Computed values

At the DFT-PBE level, a neutral Cs vacancy in CsAuSe [Cmcm] (24-atom cell) shows a mean outward relaxation of the nearest neighbours around the defect of -0.054 Å and a displacement d_max of the most displaced host atom of 0.571 Å.
According to DFT-PBE, a C_N center in TaMoN2 [No. 164] (12.5% C doping) has a D(E) averaged from about 0.4 eV below to about 0.4 eV above EF of 0.362 states/eV per atom.